First-principles data

1. Sc3NiCu2 (Cmmm, #65): DFT-r2SCAN volume 16.5 Å^3/atom